Simulation summary

Crystal & Symmetry & Case & Method & Remark & Result \\
\hline
aqueous cleavage of the In-O bond of In(OH)2(H2O)-OSn(OH)3 (a cluster model of an oxide of In, Ga, Zn or Sn, such as IGZO or ITO) by water & - & +3 explicit H2O, pure H2O, hydrolysis & LC-ωPBE-D3(BJ)/SMD//B3LYP-D4 & this method missed its lab check; the metal has fewer neighbors than in many solids, so may react far more easily than its film; the metal may hold too few waters; ωB97M-V's barriers on metals are below measured ones; forms with a further bridge, which can be much lower, were left out & Gibbs free energy barrier at 25 °C (largest rise from the reactants or any preceding minimum) 46.7 kJ/mol; log10 of the reaction rate per bond in 1/s from the Eyring equation for pure water at 25 °C 4.6 \\
otherwise H-saturated Si(110) & - & reaction Si2H6(g) → SiH3* + SiH3* (dissociative adsorption) at two top atoms that face each other across a trough (bare Si and bare Si), cell cross-section 1.25 nm² parallel to the surface & r2SCAN+rVV10 & not checked against measurements & adsorption energy prior to reaction, negative for binding -0.27 eV; reaction energy ΔE, separated reactants → product -2.38 eV \\
Si0.5Ge0.5(100)-(2×1), with one H on each dimer atom & - & Cl atom (in Cl3Zr; bonded to Zr; one of 3 alike) of the adsorbed product of the step Si-H* + ZrCl4 → Si-ZrCl3* + HCl, coverage 0.82 per nm² & HSE06 ΔSCF on r2SCAN+rVV10 geometries & its lab check passed, but had no case like this; one random arrangement of the alloy; the product may have lower forms & BE(Cl 2p3/2) relative to E$_{vac}$ of the surface prior to adsorption (single-line experimental calibration) 204.01 eV \\
GaAl3P4 & P-43m & Sr on Ga's site, an ordered alloy & r2SCAN with HSE06 band edges & this method missed its lab check on levels & 0–0 transition energy for electron capture starting from charge state 0 1.55 eV; relaxation energy E$_{rel}$ (electron capture, initial charge 0) 0.26 eV; mean phonon energy ħω for electron capture at q = 0 25 meV; classical barrier for electron capture by multiphonon emission at a center of charge 0 1.58 eV; spectral width of the emission at T = 300 K (e⁻ capture, initial q = 0) 0.29 eV \\
TaAl3 & I4/mmm & D022 structure, in biaxial tension in (100), equal strains in the plane, free along its normal & r2SCAN & past the first instability in r2SCAN & E$_{strain}$ at 9% biaxial strain 177.8 meV/atom; E$_{strain}$ at 10% biaxial strain 210.8 meV/atom; E$_{strain}$ at 11% biaxial strain 243.4 meV/atom; E$_{strain}$ at 12% biaxial strain 273.3 meV/atom \\
a-HfO$_{2}$ with 6.7 surface OH sites per nm² & - & band of the bend of OH bonded to two Hf (the 3rd highest in wavenumber of 7 such; one mode per cell) at the reacting site after the step O-HfCl3* + H2O → O-HfCl2(OH)* + HCl (earlier: HfCl4 binds at O-H and loses Cl as HCl), cell covering 1.2 square nanometres & rev-vdW-DF2 & such values missed their lab check in r2SCAN+rVV10; one small patch, and a learned potential made the glass; the product may have lower forms & harmonic vibrational wavenumber ν̃ 906 cm-1 \\
bare In0.5Ga0.5As(110) & - & etch step *Ga + *AsH2 + HF(g) → *Ga-F + AsH3(g) (HF turning AsH2 into AsH3, with its F going to Ga; once the site has reacted with 2 HF), 1.46 nm² cell & rev-vdW-DF2//r2SCAN+rVV10 & not checked against measurements; a higher saddle may lie on the way; the alloy is an ordered stand-in; the saddle covers only a later part of the step & barrier height ΔE‡ above the adsorbed pre-reaction complex 0.51 eV; transition state energy E$_{TS}$ referenced to the free reactants 0.01 eV \\
first transition state for Si–O bond cleavage in Si(OH)$_{3}$-OSiH$_{3}$ (SiO$_{2}$ cluster model) by H$_{3}$PO$_{4}$ in water & - & 1 further explicit water, etchant at 1 mol/L, associative path; at this point: Si-O forms & B3LYP-D4/C-PCM & - & Si–O distance to the leaving group 1.677 Å; magnitude of the imaginary frequency ν‡ 102 cm-1; forming Si–O bond distance 2.156 Å; entering group–reaction centre–leaving group angle 179 degrees \\
the reaction W(C6H6)* → W* + C6H6* on W(110) & - & - & harmonic transition-state theory on r2SCAN+rVV10//rev-vdW-DF2 & the same calculation in rev-vdW-DF2 missed its lab check on barriers & lg(k$_{rev}$/s⁻¹) at 300 °C, site-normalised, unit coverages 7.2 \\
an As vacancy near the interface of Al2O3 on Ga-terminated GaAs(001) & - & 4.7 Å into the GaAs from interface 1, the upper cation-terminated (001) face of GaAs against Al2O3, at a site bonded to 4 Ga & r2SCAN & one site in one model; a nearby site is lower; a lower state of another sort isn't counted; the same calculation in HSE06 missed its lab check & effective electron correlation energy, U_eff, of the defect in charge state +2 -0.28 eV \\
β-Si$_{3}$N$_{4}$(0001) slab capped with 6.0 NH$_{2}$/nm² and 6.0 NH/nm² & - & etch step (*N)2(*NH)Si(SH) + HF(g) + H2O(g) → (*N)2SiF(SH) + *NH2 + H2O(g) (HF breaking the Si-N back bond (to *NH), with H2O as the proton's relay), computational cell spanning 1.50 nm² in the surface plane & HSE06-D3(BJ)//r2SCAN+rVV10 with a ωB97M-V cluster correction & not checked against measurements; the path runs on past a lower adduct & E(separated products) − E(separated reactants) 1.41 eV; ΔE$_{rxn}$ from isolated reactants to adsorbed products (before desorption) 0.86 eV; desorption energy of the gas-phase product 0.54 eV \\
the first transition state in the aqueous cleavage of the Si-O bond of Si(OH)F2-OSiH3 (a cluster model of SiO2) by water & - & 2 further explicit waters, in pure water, associative path; at this point: Si-O forms and H transfer & B3LYP-D4/C-PCM & - & Si–O distance to the leaving group 1.625 Å; magnitude of the imaginary frequency ν‡ 142 cm-1; forming Si–O bond distance 2.176 Å; entering group–reaction centre–leaving group angle 87 degrees \\